Calculated properties

## AgPtF6 in P-1
r²SCAN shifted to the HSE06 gap results
calculated offset of the absorption onset above the band gap: 0.07 eV
photon energy hν at the 10 per micron onset of direct absorption: 1.95 eV
α_dir(589 nm): 47 per μm
maximum theoretical PV efficiency for a 0.5-micrometer-thick absorber (direct absorption only): 25.2 %

## AgSrF6 in P-1, #2
r²SCAN shifted to the HSE06 gap results
calculated offset of the absorption onset above the band gap: 0.14 eV
photon energy hν at the 10 per micron onset of direct absorption: 2.50 eV
α_dir(589 nm): 0.00 per μm
maximum theoretical PV efficiency for a 0.5-micrometer-thick absorber (direct absorption only): 15.3 %

## ThPo2 in P-3m1
r²SCAN+rVV10 shifted to the HSE06 gap results
calculated offset of the absorption onset above the band gap: 0.44 eV
photon energy hν at the 10 per micron onset of direct absorption: 2.02 eV
α_dir(589 nm): 15 per μm
maximum theoretical PV efficiency for a 0.5-micrometer-thick absorber (direct absorption only): 18.2 %

## BiGdTe3 in R3m, #160
r²SCAN+rVV10 shifted to the HSE06 gap results
calculated offset of the absorption onset above the band gap: 0.00 eV
photon energy hν at the 10 per micron onset of direct absorption: 1.70 eV
α_dir(589 nm): 26 per μm
maximum theoretical PV efficiency for a 0.5-micrometer-thick absorber (direct absorption only): 32.6 %

## V5K3S10 in P1, #1
r²SCAN shifted to the HSE06 gap results
calculated offset of the absorption onset above the band gap: 0.00 eV
photon energy hν at the 10 per micron onset of direct absorption: 0.94 eV
α_dir(589 nm): 26 per μm
maximum theoretical PV efficiency for a 0.5-micrometer-thick absorber (direct absorption only): 26.4 %

## HfSe3 in P2_1/m, #11
r²SCAN+rVV10 shifted to the HSE06 gap results
calculated offset of the absorption onset above the band gap: 0.63 eV
photon energy hν at the 10 per micron onset of direct absorption: 2.21 eV
α_dir(589 nm): 6.3 per μm
maximum theoretical PV efficiency for a 0.5-micrometer-thick absorber (direct absorption only): 15.8 %

## InLa2N3 in C2/c, #15
r²SCAN shifted to the HSE06 gap results
calculated offset of the absorption onset above the band gap: 0.07 eV
photon energy hν at the 10 per micron onset of direct absorption: 3.10 eV
α_dir(589 nm): 0.00 per μm
maximum theoretical PV efficiency for a 0.5-micrometer-thick absorber (direct absorption only): 8.8 %

## U2HgI6 in P-31m, #162
r²SCAN+rVV10 shifted to the HSE06 gap results
calculated offset of the absorption onset above the band gap: 0.09 eV
photon energy hν at the 10 per micron onset of direct absorption: 2.53 eV
α_dir(589 nm): 0.00 per μm
maximum theoretical PV efficiency for a 0.5-micrometer-thick absorber (direct absorption only): 11.4 %

## BaSrAuN in Cmcm
r²SCAN+rVV10 shifted to the HSE06 gap results
calculated offset of the absorption onset above the band gap: 0.16 eV
photon energy hν at the 10 per micron onset of direct absorption: 1.19 eV
α_dir(589 nm): 51 per μm
maximum theoretical PV efficiency for a 0.5-micrometer-thick absorber (direct absorption only): 0.1 %

## rhombohedral BaBiO3 in R-3
r²SCAN shifted to the HSE06 gap results
calculated offset of the absorption onset above the band gap: 1.06 eV
photon energy hν at the 10 per micron onset of direct absorption: 1.83 eV
α_dir(589 nm): 58 per μm
maximum theoretical PV efficiency for a 0.5-micrometer-thick absorber (direct absorption only): 7.9 %

## YNaCs2Sb2 in Ibam, #72
r²SCAN+rVV10 shifted to the HSE06 gap results
calculated offset of the absorption onset above the band gap: 0.39 eV
photon energy hν at the 10 per micron onset of direct absorption: 2.26 eV
α_dir(589 nm): 0.39 per μm
maximum theoretical PV efficiency for a 0.5-micrometer-thick absorber (direct absorption only): 18.4 %

## ordered In0.5Ga0.5Se0.5S0.5 in P-3m1, #164
r²SCAN+rVV10 shifted to the HSE06 gap results
calculated offset of the absorption onset above the band gap: 0.15 eV
photon energy hν at the 10 per micron onset of direct absorption: 3.28 eV
α_dir(589 nm): 1.6 per μm
maximum theoretical PV efficiency for a 0.5-micrometer-thick absorber (direct absorption only): 22.1 %

## MoCs2Se4 in Pnma, #62
r²SCAN+rVV10 shifted to the HSE06 gap results
calculated offset of the absorption onset above the band gap: 0.14 eV
photon energy hν at the 10 per micron onset of direct absorption: 2.18 eV
α_dir(589 nm): 5.4 per μm
maximum theoretical PV efficiency for a 0.5-micrometer-thick absorber (direct absorption only): 22.0 %

## AlCuCl5 in C2/c, #15
r²SCAN+rVV10 shifted to the HSE06 gap results
calculated offset of the absorption onset above the band gap: 0.10 eV
photon energy hν at the 10 per micron onset of direct absorption: 2.60 eV
α_dir(589 nm): 0.00 per μm
maximum theoretical PV efficiency for a 0.5-micrometer-thick absorber (direct absorption only): 11.4 %

## K4NaCuAs2 in P63/mmc
r²SCAN+rVV10 shifted to the HSE06 gap results
calculated offset of the absorption onset above the band gap: 0.72 eV
photon energy hν at the 10 per micron onset of direct absorption: 1.99 eV

## PoCl6F2 in P-1
r²SCAN+rVV10 shifted to the HSE06 gap results
calculated offset of the absorption onset above the band gap: 0.41 eV
photon energy hν at the 10 per micron onset of direct absorption: 3.45 eV
α_dir(589 nm): 1.1 per μm
maximum theoretical PV efficiency for a 0.5-micrometer-thick absorber (direct absorption only): 15.7 %